## orthorhombic Mn2 N1 P1 Y1 in Cmcm
HSE06 results
mean density of states in a window of roughly ±0.2 eV centred on E_F: 0.275 states/eV per atom
degree of spin polarisation around E_F: 11.72 %
maximum site-projected spin moment: 3.247 Bohr magnetons

## TiRh in Cmcm
mBEEF results
mean density of states in a window of roughly ±0.2 eV centred on E_F: 0.546 states/eV per atom

## monoclinic In1 Y8 Zn2 (010) in C2/m, 7.7 Å slab
optPBE-vdW results
mean density of states in a window of roughly ±0.2 eV centred on E_F: 1.413 states/eV per atom

## Nb3WMo6 in P21/m, (010) surface, 6.7 Å film
HSE06 results
mean density of states in a window of roughly ±0.2 eV centred on E_F: 0.770 states/eV per atom